Computed values

| crystal | space group | case | theory | remark | principal ²⁹Si hyperfine value (smallest in size) [MHz] | principal ²⁹Si hyperfine value (middle in size) [MHz] | principal ²⁹Si hyperfine value (largest in size) [MHz] |
|---|---|---|---|---|---|---|---|
| 4H-SiC | P63mc | Ga on Si's site next to Ga on Si's site, 4H polytype, charge -1, spin 1/2, on the hexagonal site of Si and the hexagonal site of Si, about Cs symmetry, nucleus: Si with 4 C at 1.82 to 1.90 Å, 1.82 Å from the atom with the most spin | HSE06 | the isotropic part lacks core polarization | 22.1 | 22.6 | 22.6 |